Simulation summary

- PtAl2 (Fm-3m), Rh on Pt's site: RPBE on r²SCAN geometries (remark: not checked against measurements) solution energy (against bulk Rh and bulk Pt) 0.69 eV
- reaction of YCl2(H2O)–OY(OH)2(H2O) (model compound for Y2O3) with HF and the H3O⁺ ion that cleaves the Y–O linkage in water, explicit solvation by 3 extra waters, 1 molar etchant in preassociated form, bond from metal to entering group formed first: ωB97M-V/SMD//B3LYP-D4 (remark: this method missed its lab check; the change with temperature is unreliable; the metal has fewer neighbors than in many solids, so may react far more easily than its film; the metal may hold too few waters; ωB97M-V's barriers on metals are below measured ones; forms with a further bridge, which can be much lower, were left out) Gibbs energy barrier at 80 °C (largest rise from the reactants or any minimum reached first) 35.1 kJ/mol, log10 of the Eyring rate per bond in s⁻¹ (80 °C, 1 mol/L of preassociated etchant) 7.7
- Zn_Hf point defect in suspended monolayer 1T-HfS2: dielectric-dependent range-separated hybrid r²SCAN highest stable charge 2 e, lowest stable charge -2 e
- amorphous Al2O3 with 7.2 F per nm², Cl atom (bonded to Al of the surface) of reacted SiHCl3 (split into Cl2HSi (on O) and Cl (on Al)), coverage 0.90 per nm²: r²SCAN ΔSCF on r²SCAN+rVV10 geometries (remark: not checked against measurements; one small patch, and a learned potential made the glass; the surface is metastable, as it has a lower form; other products may be lower) core-level Cl 2p3/2 binding-energy shift (relative to Cl bonded to Si in gaseous SiHCl3) -1.89 eV, initial-state part of the Cl 2p3/2 shift (relative to Cl bonded to Si in gaseous SiHCl3) -1.20 eV, final-state (screening) part of the Cl 2p3/2 shift (relative to Cl bonded to Si in gaseous SiHCl3) -0.69 eV
- the reaction TaCl5* + Al* → TaCl4* + AlCl* on Al-terminated Al3Ta(110) precovered with 17.2 Al per nm², 1.4 nm² cell: harmonic transition-state theory on optB88-vdW//rev-vdW-DF2 (remark: the same calculation in rev-vdW-DF2 missed its lab check on clean surfaces' barriers; an adsorbed state may be short-lived; may be too fast, as any rise to the separated fragments isn't counted) log10 of the forward rate constant in s⁻¹ (200 °C, per site at unit coverages) 12.8, log10 of the forward rate constant in s⁻¹ (300 °C, per site at unit coverages) 13.0, log10 of the forward rate constant in s⁻¹ (400 °C, per site at unit coverages) 13.1
- interstitial H in amorphous In-Hf-Zn oxide (In:Hf:Zn = 3:1:2), charge +1, as a hydroxyl whose O is bonded to In at 2.18 Å, In at 2.21 Å, with the next O 1.79 Å from H: r²SCAN (remark: a learned potential made the glass; this method's wavenumbers just missed their lab check) harmonic O-H stretch wavenumber 3419 cm-1, O-H bond length 0.980 Å, Bader charge of H 0.58 e
- InGaZnO4 (IGZO) (P2/m), complex formed by a Zn vacancy defect and a Ga antisite on the Zn site, cation-ordered cell, M = 1 μB at charge 0, M = 0 μB at charge -1: DD-r²SCAN (remark: one charge is never the lowest (negative U); such values missed their lab check) relaxation energy (charge 0, from the geometry of charge -1) 1.08 eV, Huang Rhys factor (charge 0, from the geometry of charge -1) 31, effective phonon energy (charge 0, along the 0/-1 configuration coordinate) 30 meV, relaxation energy (charge -1, from the geometry of charge 0) 1.23 eV, Huang Rhys factor (charge -1, from the geometry of charge 0) 32, effective phonon energy (charge -1, along the 0/-1 configuration coordinate) 34 meV
- amorphous phase of In-Ga-Zn-O with 3:2:1 cation stoichiometry, Zn atom (with a share of the trapped electrons; neighbours O at 2.01, 2.09 and 2.11 Å; nearest metal Ga at 2.65 Å; 1.59 Å from the defect) at an O vacancy (charge 0; the missing O was bonded to 1 In, 1 Ga and 1 Zn; nearest metals Zn at 1.6 Å, Ga at 1.6 Å, In at 2.2 Å, Ga at 3.2 Å and Ga at 3.7 Å): LAK on r²SCAN geometries (remark: such values missed their lab check; a learned potential made the glass) quadrupole coupling C_Q of ⁶⁷Zn -20.3 MHz, field-gradient asymmetry η 0.77
- (Ca, Hf) co-substituted perovskite BaTiO3 (2 Ca on Ba sites and 2 Hf on Ti sites per 8 formula units), one quasirandom arrangement, vanishing stress tensor, sp. gr. Cm: r²SCAN+rVV10 (remark: not checked against measurements) mean bond length of Ca 2.578 Å, shortest bond of Ca 2.411 Å, effective coordination number of Ca 7.5, largest displacement of Ca from its ideal site 0.51 Å, mean bond length of Ba 2.855 Å, shortest bond of Ba 2.780 Å
- non-crystalline In-Zn oxide of metal composition In:Zn = 1:2, O atom (bonded to 2 In and 2 Zn; 3.35 Å from the defect) at interstitial H (charge +1; as a hydroxyl; nearest metals Zn at 2.3 Å, Zn at 2.4 Å, Zn at 2.6 Å, Zn at 2.6 Å and Zn at 2.6 Å): r²SCAN (remark: such values missed their lab check; a learned potential made the glass) quadrupole coupling C_Q of ¹⁷O 2.52 MHz, field-gradient asymmetry η 0.64
- HF/HCl-driven aqueous cleavage of the Si-N bond in the SiO_xN_y model cluster Si(OSiH3)2(NH2)-NHSiH3, 3 extra explicit H2O, [preassociated etchant] = 1 M, associative alternative to the lowest-energy path found: LC-ωPBE-D3(BJ)/SMD//B3LYP-D4 (remark: this method missed its lab check; ωB97M-V's Si-N barriers are far below those from measured etch rates) Gibbs energy barrier at 25 °C (largest rise from the reactants or any minimum reached first) 55.2 kJ/mol
- bare Re(0001) surface, etch step CH3F(g) → CH3 (on 3 Re) + F (on 3 Re) (CH3F breaking its C-F bond), lateral cell area of 1.05 nm²: RPBE//r²SCAN+rVV10 (remark: not checked against measurements) activation barrier (from the adsorbed state) 1.20 eV, transition-state energy (relative to the separated reactants) 1.38 eV, reverse barrier 2.16 eV, overall barrier (largest rise from any state to a later one) 1.38 eV
- GaN (gallium(III) nitride), complex formed by a S dopant on a N site and a Mn dopant on a Ga site, spin-polarized, total moment 3 μB at charge state +2 and 4 μB at charge state +1: HISS (remark: the pair isn't bound at some charges; this method missed its lab check) transition level above valence band (+2/+1) 0.30 eV, transition level below conduction band (+2/+1) 3.76 eV
- AlSb:Te (F-43m, N_Te = 2.7×10²⁰ cm⁻³, 1.56% of Sb sites), periodic dopant array, charge state q = 0, cell fixed to the undoped r2SCAN+rVV10 lattice, no SOC: TASK on r²SCAN geometries (remark: not checked against measurements) Fermi level above the conduction band edge (undoped host with as many electrons in jellium) 0.117 eV
- bare Ir(111), ordered monolayer of the sulfonic acid C4H10O3S (R-SO3H → RSO3* + ½ H2, R = butyl), 3.93 molecules per nm², 1 per cell: BEEF-vdW on rev-vdW-DF2 geometries (remark: this kind of calculation missed its lab check; such changes were mostly too negative) change in work function on coating -0.35 eV
- an extra Y atom in amorphous SiOCN with 11% H, charge +3, mean over cells' lowest sites: r²SCAN (remark: the glass is a bond-switching model) Bader charge of Y 2.33 e, net spin moment 0.0 μB